Simulation summary

Q: What does PBEsol+DMFT give for tetragonal Ba$_2$CaTcO$_6$ [No. 87]?
A: The largest lasting moment of a d shell in the paramagnet is 0.685 μB, the largest instantaneous moment of a d shell is 1.750 μB and the mass enhancement of the quasiparticles is 1.558.

Q: What does DFT (PBEsol) give for monoclinic TaPd$_3$ [No. 11]?
A: The lowest optical phonon at the zone centre (negative if imaginary) is 72.57 cm⁻¹.

Q: What does DFT (r2SCAN) give for the (10-11) surface of Fr2BiF6 [P-3m1] (7.6 Å film)?
A: The work function is 6.1 eV.

Q: What does r2SCAN+SOC give for a neutral germanium vacancy defect (v$_\text{Ge}$) (site 6 of 6) in triclinic SnSi$_6$CGe$_6$ [No. 1] (cell size N$_{atoms}$ = 28)?
A: The density of states within about 0.4 eV of the Fermi level is 0.180 states/eV per atom.

Task: estimate the DFT (r2SCAN) result for the (110) facet of orthorhombic Mn$_3$Pt$_2$Ni$_5$ [No. 47] (slab thickness = 8.4 Å).
Answer: surface energy 1.9 J/m²

Q: What does DFT (PBEsol) give for the (110) surface of RhCu8 [I4/mmm] (5.4 Å film)?
A: The surface energy is 1.9 J/m².

Task: estimate the DFT (PBEsol) result for monoclinic AlGa$_3$P$_2$Sb$_2$ [No. 6].
Answer: energy of formation -0.2 eV per atom

Task: estimate the DFT (LDA) result for a neutral iridium-on-aluminum antisite defect (Ir$_\text{Al}$) in tetragonal Zr$_2$Ir$_2$NiCuAl$_2$ [No. 115] (32-atom simulation cell, with respect to the elemental phases) (remark: doubtful: it includes the strain energy of another functional's geometry).
Answer: defect formation energy 1.4 eV

Q: What does hybrid DFT (HSE06) give for the (010) surface of NaAuSe2 [P21/c] (8.4 Å film)?
A: The calculated band gap is 0.8 eV.

Q: What does N12 give for a (0001) slab of Zr$_2$CuZn$_6$ (~11 Å thick, indexed on the ordered crystal's axes, outermost Zn replaced by Mg)?
A: The density of states within about 0.2 eV of the Fermi level is 0.897 states/eV per atom.

Task: estimate the DFT (PBEsol) result for a neutral In vacancy (next to 4 As) in In2Ga5P2As5 [Imm2] (28-atom cell, from the pure elements).
Answer: defect formation energy 2.9 eV

Q: What does SOGGA give for hexagonal Zr$_{12}$Ir$_2$Te$_3$Se [No. 174]?
A: The density of states within about 0.4 eV of the Fermi level is 0.713 states/eV per atom.

Q: What does r2SCAN+D3(BJ) give for tetragonal V$_4$AgS$_8$ [No. 119]?
A: The calculated band gap is 0.0 eV.

Task: estimate the DFT (PBEsol) result for a neutral nickel vacancy defect (v$_\text{Ni}$) (next to 6 Cu and 6 Ni) in trigonal Ni$_7$Cu$_2$ [No. 162] (cell size N$_{atoms}$ = 27).
Answer: density of states within about 0.4 eV of the Fermi level 1.441 states/eV per atom, spin polarisation near the Fermi level -52.70 %, net spin moment of the cell 10.34 μB and largest spin moment on one atom 0.600 μB

Q: What does rVV10 give for a two-dimensional (2D) nanosheet of trigonal Hf$_2$SnS$_6$ [No. 162] (3 monolayers)?
A: The mean electron mass is 0.39 electron masses.

Task: estimate the MACE-MPA-0 (machine-learned potential) result for neutral oxygen at an interstitial site (O$_\text{i}$) in orthorhombic Ti$_2$PtPd [No. 65] (32-atom simulation cell, with respect to the elemental phases).
Answer: defect formation energy -3.4 eV

Task: estimate the SevenNet-0 (machine-learned potential) result for a neutral tungsten vacancy defect (v$_\text{W}$) in hexagonal TiNbWN$_3$ [No. 174] (36-atom simulation cell, with respect to the elemental phases).
Answer: defect formation energy 0.7 eV

Task: estimate the OFR2 result for a neutral copper vacancy defect (v$_\text{Cu}$) (next to 8 Al and 3 Co) in trigonal RuCoCu$_2$Al$_6$ [No. 156] (cell size N$_{atoms}$ = 30).
Answer: density of states within about 0.4 eV of the Fermi level 0.387 states/eV per atom

Q: What does Stillinger-Weber (force field) give for the (100) facet of orthorhombic cadmium(II) selenide (CdSe) [No. 59] (slab thickness = 10.8 Å)?
A: The surface energy is 0.6 J/m².

Q: What does DFT (LDA) give for a manganese dopant on a mercury site (Mn$_\text{Hg}$) in orthorhombic Cu$_2$HgSiS$_4$ [No. 31] (on 1 of 4 sublattice sites)?
A: The net spin moment of the cell is 4.999 μB and the largest spin moment on one atom is 4.100 μB.

Q: What does DFT (LDA) give for monoclinic Cs$_2$KRbSe$_6$ [No. 8] (remark: doubtful: it includes the strain energy of another functional's geometry)?
A: The energy of formation is -0.8 eV per atom.

Task: estimate the rev-vdW-DF2 result for an aluminum dopant on a tin site (Al$_\text{Sn}$) in monoclinic SnSi$_7$ [No. 11] (25% Al doping).
Answer: density of states within about 0.4 eV of the Fermi level 0.087 states/eV per atom

Q: What does HSE03+SOC give for the (100) facet of tetragonal ScHf$_2$Si$_2$ [No. 127] (slab thickness = 7.0 Å) (remark: doubtful: it includes the strain energy of another functional's geometry)?
A: The surface energy is 2.1 J/m².

Q: What does DFT (PBEsol) give for cubic manganese fluorotitanate (MnTiF$_6$) [No. 225]?
A: The net moment is 0.6 μB per atom.